formula & space group & system & method & remark & top zone-centre optical mode [1/cm] \\
\hline
InScNAs & P3m1 & - & DFT-LDA & without LO-TO splitting & 480 \\
Hf2Si2PCl & P4mm & - & PET-OMAD-S (machine-learned potential) & without LO-TO splitting & 362 \\
Cd4SSeTe2 & Pm & - & PET-OMat-S+D3(BJ) (machine-learned potential) & without LO-TO splitting & 258 \\
cubic perovskite LaAlO3 & - & -2% equibiaxial strain in (111) & DFT (PBEsol) & without LO-TO splitting & 725 \\